When an O atom (neighbours Zn at 1.90 Å (which has 4 O), In at 2.08 Å (5 O), In at 2.15 Å (6 O), In at 2.28 Å (6 O)) in amorphous In-Ga-Zn-O (In:Ga:Zn = 2:1:3) (defect-free, melt-quenched sample 3, broadened by 1 eV, energy scale aligned to the experimental peak of ZnO) is calculated with r2SCAN with half a core hole (remark: not checked against measurements; a learned potential made the glass), the peak cross-section of the O K-edge absorption (1st of 5 peaks) is 0.97 Mb, the peak cross-section of the O K-edge absorption (2nd of 5 peaks) is 1.01 Mb, the peak cross-section of the O K-edge absorption (3rd of 5 peaks) is 0.78 Mb, the peak cross-section of the O K-edge absorption (4th of 5 peaks) is 0.57 Mb and the peak cross-section of the O K-edge absorption (5th of 5 peaks) is 0.55 Mb.

We ran r2SCAN with half a core hole on an O atom (of a hydroxyl; neighbours Ga at 1.88 Å (which has 4 O), In at 2.18 Å (6 O); H at 0.969 Å; 0.97 Å from the defect) at interstitial H (charge +1; as a hydroxyl; nearest metals Ga at 2.4 Å, In at 2.6 Å, Zn at 2.7 Å, Ga at 2.9 Å and Zn at 3.4 Å) in low-density amorphous InGaZnO$_{4}$ (5.24 g/cm³) (broadening width 1 eV, energies corrected to reproduce the experimental peak in ZnO) (remark: not checked against measurements; a learned potential made the glass) and found that its peak cross-section of the O K-edge absorption (1st of 3 peaks) is 1.27 Mb, its peak cross-section of the O K-edge absorption (2nd of 3 peaks) is 1.03 Mb and its peak cross-section of the O K-edge absorption (3rd of 3 peaks) is 0.62 Mb.

We ran LAK with a full core hole on r2SCAN geometries on an O atom (neighbours Ga at 1.86 Å (which has 4 O), Ga at 1.92 Å (5 O), In at 2.05 Å (5 O)) in amorphous oxide of In and Ga in the atomic ratio 1:5 (defect-free, melt-quenched sample 1, broadened by 1 eV, energy scale aligned to the experimental peak of ZnO) (remark: not checked against measurements; a learned potential made the glass) and found that its peak cross-section of the O K-edge absorption (1st of 4 peaks) is 0.81 Mb, its peak cross-section of the O K-edge absorption (2nd of 4 peaks) is 0.83 Mb, its peak cross-section of the O K-edge absorption (3rd of 4 peaks) is 0.83 Mb and its peak cross-section of the O K-edge absorption (4th of 4 peaks) is 0.46 Mb.

We ran r2SCAN with a full core hole on an O atom (neighbours Ga at 1.83 Å (which has 4 O), Ga at 1.95 Å (5 O), Zn at 2.14 Å (4 O), Zn at 2.37 Å (5 O); 2.97 Å from the defect) at an O vacancy (charge +2; the missing O was bonded to 2 Ga and 1 Zn; nearest metals Zn at 2.8 Å, Ga at 2.9 Å, Ga at 3.0 Å, Zn at 3.0 Å and Ga at 3.3 Å) in amorphous oxide of Ga and Zn in the atomic ratio 1:2 (broadening width 1 eV, energies corrected to reproduce the experimental peak in ZnO) (remark: not checked against measurements; a learned potential made the glass; includes a lasting rearrangement of the glass) and found that its peak cross-section of the O K-edge absorption (1st of 3 peaks) is 1.32 Mb, its peak cross-section of the O K-edge absorption (2nd of 3 peaks) is 0.45 Mb and its peak cross-section of the O K-edge absorption (3rd of 3 peaks) is 0.49 Mb.

When an O atom (neighbours Zn at 1.93 Å (which has 4 O), Zn at 1.96 Å (4 O), In at 2.17 Å (6 O), In at 2.35 Å (6 O)) in amorphous In-Zn oxide (In:Zn = 1:2) (defect-free, quenched sample 3, 1 eV broadening, energy scale calibrated to ZnO's measured peak) is calculated with LAK with a full core hole on r2SCAN geometries (remark: not checked against measurements; a learned potential made the glass), the peak cross-section of the O K-edge absorption (1st of 4 peaks) is 0.86 Mb, the peak cross-section of the O K-edge absorption (2nd of 4 peaks) is 0.88 Mb, the peak cross-section of the O K-edge absorption (3rd of 4 peaks) is 0.71 Mb and the peak cross-section of the O K-edge absorption (4th of 4 peaks) is 0.43 Mb.

When an O atom (neighbours Ga at 1.86 Å (which has 5 O), Ga at 1.87 Å (6 O), In at 2.15 Å (6 O)) in amorphous oxide of In and Ga in the atomic ratio 2:1 (defect-free, melt-quenched sample 4, broadened by 1 eV, energy scale aligned to the experimental peak of ZnO) is calculated with r2SCAN with a full core hole (remark: not checked against measurements; a learned potential made the glass), the peak cross-section of the O K-edge absorption (1st of 2 peaks) is 1.00 Mb and the peak cross-section of the O K-edge absorption (2nd of 2 peaks) is 0.88 Mb.

We ran r2SCAN with a full core hole on an O atom (of a hydroxyl; neighbours Ga at 1.97 Å (which has 5 O), In at 2.15 Å (6 O), Zn at 2.21 Å (5 O); H at 0.997 Å; 1.0 Å from the defect) at interstitial H (charge +1; as a hydroxyl; nearest metals Zn at 2.5 Å, Ga at 2.6 Å, In at 2.6 Å, Ga at 2.8 Å and Ga at 2.8 Å) in amorphous In-Ga-Zn-O (In:Ga:Zn = 1:4:1) (broadening width 1 eV, energies corrected to reproduce the experimental peak in ZnO) (remark: not checked against measurements; a learned potential made the glass; includes a lasting rearrangement of the glass) and found that its peak cross-section of the O K-edge absorption (1st of 2 peaks) is 1.71 Mb and its peak cross-section of the O K-edge absorption (2nd of 2 peaks) is 0.33 Mb.

When an O atom (neighbours In at 2.07 Å (which has 5 O), In at 2.08 Å (6 O), In at 2.08 Å (5 O)) in amorphous oxide of In and Zn in the atomic ratio 2:1 (defect-free, melt-quenched sample 5, broadened by 1 eV, energy scale aligned to the experimental peak of ZnO) is calculated with LAK with a full core hole on r2SCAN geometries (remark: not checked against measurements; a learned potential made the glass), the peak cross-section of the O K-edge absorption (1st of 4 peaks) is 0.94 Mb, the peak cross-section of the O K-edge absorption (2nd of 4 peaks) is 0.68 Mb, the peak cross-section of the O K-edge absorption (3rd of 4 peaks) is 0.64 Mb and the peak cross-section of the O K-edge absorption (4th of 4 peaks) is 0.36 Mb.

We ran r2SCAN with half a core hole on an O atom (neighbours Zn at 1.87 Å (which has 4 O), Zn at 1.92 Å (5 O), Zn at 1.92 Å (4 O), Zn at 2.08 Å (5 O)) in amorphous Ga-Zn oxide (Ga:Zn = 1:5) (defect-free, quenched sample 4, 1 eV broadening, energy scale calibrated to ZnO's measured peak) (remark: not checked against measurements; a learned potential made the glass) and found that its peak cross-section of the O K-edge absorption (1st of 3 peaks) is 1.19 Mb, its peak cross-section of the O K-edge absorption (2nd of 3 peaks) is 0.67 Mb and its peak cross-section of the O K-edge absorption (3rd of 3 peaks) is 0.63 Mb.

When an O atom (neighbours Ga at 1.80 Å (which has 4 O), Zn at 1.88 Å (4 O), Ga at 2.02 Å (5 O)) in amorphous oxide of Ga and Zn in the atomic ratio 2:1 (defect-free, melt-quenched sample 1, broadened by 1 eV, energy scale aligned to the experimental peak of ZnO) is calculated with r2SCAN with a full core hole (remark: not checked against measurements; a learned potential made the glass), the peak cross-section of the O K-edge absorption (1st of 3 peaks) is 1.21 Mb, the peak cross-section of the O K-edge absorption (2nd of 3 peaks) is 0.67 Mb and the peak cross-section of the O K-edge absorption (3rd of 3 peaks) is 0.54 Mb.

We ran r2SCAN with half a core hole on an O atom (neighbours Ga at 1.89 Å (which has 5 O), Zn at 2.12 Å (5 O), In at 2.24 Å (6 O), In at 2.33 Å (6 O)) in amorphous In-Ga-Zn-O (In:Ga:Zn = 2:3:1) (defect-free, melt-quenched sample 3, broadened by 1 eV, energy scale aligned to the experimental peak of ZnO) (remark: not checked against measurements; a learned potential made the glass) and found that its peak cross-section of the O K-edge absorption (1st of 2 peaks) is 1.09 Mb and its peak cross-section of the O K-edge absorption (2nd of 2 peaks) is 1.21 Mb.